Simulation summary

Zn2BeO3 in Cmc21 | HSE06+D3 | ΔH$_{f}$: -1.97 eV atom⁻¹